Cs4I3Br (space group Pm-3m) / PET-OMat-S (machine-learned potential) / θ_D from the mean sound velocity 92.59 K
tetragonal Al2 Cu1 Ru1 (space group P4/mmm), (110) surface, t_film = 10.7 Å / DFT (PBEsol) (remark: doubtful: it includes the strain energy of another functional's geometry) / surface energy 1.8 J m⁻²
rhombohedral Cd1 F4 Pb1 (space group R-3m), point defect Ga_Pb, doped with 14.3% gallium / DFT (PBE) / average distance from the dopant site to its 8 nearest neighbors 2.360 Å / lattice volume change on a per-atom basis 1.472 %
rhombohedral Cu3 Pd2 (space group R-3m), (10-11) surface, t_film = 7.0 Å / EAM (force field) / surface energy 1.7 J m⁻²
trigonal Ge15 Sn1 (space group P3m1), point defect V_Ge (q = 0) (site 1 of 15), 48 atoms per supercell / DFT (r2SCAN) / average outward breathing displacement of the defect's nearest neighbours -0.346 Å / largest displacement of a host atom 0.367 Å
orthorhombic Ge1 O4 Ti1 (space group Cmmm), (010) surface, t_film = 6.4 Å / WC (remark: doubtful: it includes the strain energy of another functional's geometry) / surface energy 0.8 J m⁻²
C15 CeAl2, point defect Ga_Al, 1-in-16 replacement / DFT (PBEsol) / net spin magnetisation per cell 5.828 μB / maximum local spin moment 0.598 μB
trigonal As2 Ga1 In2 Sb1 (space group P3m1), (11-20) surface, t_film = 6.6 Å / HSEsol / ionisation energy 5.3 eV
cubic O8 Ti1 Zr3 (space group P-43m) / DFT (PBE) / length of lattice vector a 5.111 Å / ρ 5.593 g/cc / mean NN distance 2.013 Å / average nearest-neighbor distance around Zr (CN = 8) 2.232 Å
D023 ZrAl3 (space group I4/mmm), (100) surface, 10.0 Å film / SevenNet-0 (machine-learned potential) / surface energy 1.5 J m⁻²
orthorhombic Ge2 Ti1 (space group Immm), (010) surface, t_film = 3.5 Å / DFT (r2SCAN) (remark: doubtful) / D(E) averaged from about 0.2 eV below to about 0.2 eV above E_F 0.151 states/eV per atom
monoclinic Cd1 Mg1 O6 Zn4 (space group Cm), point defect Cd_Zn (q = 0) (site 2 of 4), 36-atom host supercell, chemical potentials taken from the elemental phases / DFT (PBE) / defect formation energy 1.0 eV
monoclinic Br1 Cl5 K6 (space group P2/m), point defect Sr_K (site 4 of 4), 1-in-12 replacement / DFT (PBEsol) (remark: doubtful: it includes the strain energy of another functional's geometry) / substitution energy 0.8 eV
tetragonal Fe1 Ru1 (space group P4/mmm) / revPBE / D(E) averaged from about 0.4 eV below to about 0.4 eV above E_F 1.386 states/eV per atom
trigonal Al2 Co1 (space group P-3m1), (11-20) surface, t_film = 6.9 Å / BLYP / magnetic moment per atom 0.3 μB/atom
NbW4 (space group I4/mmm), neutral W vacancy (next to 4 Nb and 4 W), 25-atom cell / DFT (PBEsol) / D(E) averaged from about 0.4 eV below to about 0.4 eV above E_F 0.545 states/eV per atom